Calculated properties

r2SCAN run on amorphous InGaZnO4 (cooled at 3 K/ps), O atom (bonded to 1 In, 1 Ga and 1 Zn; 2.81 Å from the defect) at interstitial H (charge +1; as a hydroxyl; nearest metals Zn at 2.3 Å, Ga at 2.4 Å, Zn at 2.4 Å, In at 2.6 Å and Zn at 2.7 Å) (remark: such values missed their lab check; a learned potential made the glass) finished: quadrupole coupling C_Q of ¹⁷O = 4.10 MHz, field-gradient asymmetry η = 0.04
ωB97M-V//r²SCAN+rVV10 run on a-SiO2 with a surface OH coverage of 4.1 per nm², reaction O-[C3H9Si]* + Ru(acac)2(CO)2 → O-Ru(acac)(CO)2* + [C3H9Si]acac (Ru(acac)2(CO)2 = bis(acetylacetonato)dicarbonylruthenium) at a full inhibitor layer of (dimethylamino)trimethylsilane (bound by SiMe3(NMe2) + H* → SiC3H9* + C2H7N; 2.8 per nm²), less one molecule per cell,, 1.45 nm² supercell (remark: not checked against measurements; one patch of a glass that a learned potential made; the slab has a lower form) finished: reaction energy (from the separated reactants to the adsorbed products) = 1.30 eV, reaction energy (from the separated reactants to the separated products) = 1.56 eV